Simulation summary

ωB97M-V//ωB97X-D3(BJ) gives gaseous SiOF2 (name: difluorooxosilicon) an energy change of the cation on relaxation from the neutral geometry of -0.58 eV and a negative-ion energy change on relaxing from the neutral's geometry of -0.98 eV. transition-state theory on rev-vdW-DF2//r2SCAN+rVV10 predicts that the reaction O-H* + SiMe3(OMe) → O-SiMe2(OMe)* + CH4 (first ligand exchange) on a-SiO2 with 4.1 OH/nm² (1.45 nm² supercell) (remark: r2SCAN+rVV10 missed its lab check on barriers; a higher saddle may lie on the way; one patch of a glass that a learned potential made; the reference surface relaxed to a lower form) has a log10 of the rate coefficient in s⁻¹ for crossing the barrier out of the adsorbed state at 100 °C of -9.8, a log10 of the rate coefficient in s⁻¹ for crossing the barrier out of the adsorbed state at 200 °C of -5.2, a log10 of the rate coefficient in s⁻¹ for crossing the barrier out of the adsorbed state at 300 °C of -2.2 and a log10 of the rate coefficient in s⁻¹ for crossing the barrier out of the adsorbed state at 400 °C of -0.1. optB88-vdW//r2SCAN+rVV10 gives tetrakis(dimethylamido)hafnium adsorbed on a full inhibitor layer of bis(dimethylamino)dimethylsilane (bound by SiMe2(NMe2)2 + H* → SiC4H12N* + C2H7N; 2.3 per nm²), less one molecule per cell, on hydroxylated monoclinic ZrO2(-111), with 4.5 bridging OH per nm² (1.33 nm² cell) (remark: not checked against measurements) an adsorption energy of the intact molecule, negative when bound of -1.96 eV. PBEsol gives the band of the bend of NH bonded to three Ga (2 modes per cell) at the reacting site after the step H2O(g) → OH* + H* (at two bonded surface atoms (bare Ga and bare N)) on clean GaN(10-10) (1.3 nm² surface cell) (remark: not checked against measurements; the product may have lower forms) an integrated IR absorption intensity per cell, polarised along the surface normal of 20 km/mol. rev-vdW-DF2 predicts that CH3C(C)CH2* → CH3C(C)CH* + H* on Ir(111) (remark: this method missed its lab check) has a transition-state energy relative to the adsorbed reactant of 0.68 eV. rev-vdW-DF2 gives NH/C54-TiSi2(131) (Si/Ti-terminated, axis convention a < b < c) (remark: this method missed its lab check) a reaction energy of formation from gaseous NH3 and gaseous H2 of -1.26 eV. r2SCAN+rVV10 predicts that Pd_6 cluster on 1L-MoS2 (lowest total energy among the structures sampled, no cluster-surface reaction) (remark: this method missed its lab check) has a binding energy per atom relative to isolated adatoms (positive = bound) of 0.31 eV, a detachment energy of one atom to an isolated adatom of 0.51 eV, an E_bind per atom, free-atom reference (positive = stable) of 2.95 eV, an energy required to break up into separate 4- and 2-atom clusters on the surface of 0.80 eV and an energy required to break up into separate 3- and 3-atom clusters on the surface of 0.78 eV. LAK on r2SCAN geometries predicts that a Zn atom (neighbours O at 1.96, 2.00 and 2.00 Å; H at 1.69 and 2.07 Å; nearest metal Ga at 2.94 Å; 1.69 Å from the defect) at an O vacancy holding two H (charge 0; as two H on metals; the missing O was bonded to 1 In, 1 Ga and 2 Zn; nearest metals Zn at 1.7 Å, Ga at 1.9 Å, Zn at 2.3 Å, In at 2.4 Å and Zn at 3.5 Å) in amorphous oxide with a metal composition of In:Ga:Zn = 1:3:2 (remark: such values missed their lab check; a learned potential made the glass) has a ⁶⁷Zn NQCC (C_Q) of -9.7 MHz and an electric field gradient asymmetry parameter of 0.64. LAK on r2SCAN geometries gives an In atom (bonded to 4 O; to 5 O without the defect; 2.45 Å from the defect) at an O vacancy holding one H (charge -1; as H on metal; the missing O was bonded to 3 In and 1 Zn; nearest metals In at 2.1 Å, Zn at 2.3 Å, In at 2.5 Å, In at 2.8 Å and Ga at 3.0 Å) in amorphous InGaZnO4 (remark: such values missed their lab check, which had only other elements; a learned potential made the glass; it may ionize in a larger cell; metals trap two of the electrons, and in HSE06 such forms are almost never as stable as charge +1; includes a lasting rearrangement of the glass) a C_Q(¹¹⁵In) of -248 MHz. a collision-limit estimate on r2SCAN-D4//PBE0-D3(BJ) predicts that the gas-phase reaction TeEt2 → TeEt + Et (remark: not checked against measurements) has an upper bound on log10(k∞/s⁻¹) at 200 °C of -1.4, an upper bound on log10(k∞/s⁻¹) at 300 °C of 2.3 and an upper bound on log10(k∞/s⁻¹) at 400 °C of 4.9. RPBE ΔSCF on r2SCAN+rVV10 geometries predicts that an F atom (in F2N; bonded to N; accepting an H bond from O) of reacted NF3 (split into F2N (on Ti) and F (on Ti)) on O/TiN(111) (1 ML in bulk-continuation N sites, 1/3 of the O present as OH) (surface coverage 1.08 nm⁻²) (remark: its lab check passed, but had no case like this; an idealized termination; other products may be lower) has a F 1s binding energy (referenced to the Fermi level, calibrated to one measured line) of 686.34 eV. scalar-relativistic r2SCAN gives the Be + Hg system (two neutral atoms in free space) (state: lowest found, energy reference: free atoms) (remark: not checked against measurements) a pair potential V(r) at r = 1.6 Å of 4.350 eV, a pair potential V(r) at r = 1.8 Å of 1.842 eV, a pair potential V(r) at r = 2 Å of 0.664 eV, a pair potential V(r) at r = 2.2 Å of 0.134 eV, a pair potential V(r) at r = 2.4 Å of -0.082 eV and a pair potential V(r) at r = 2.6 Å of -0.153 eV.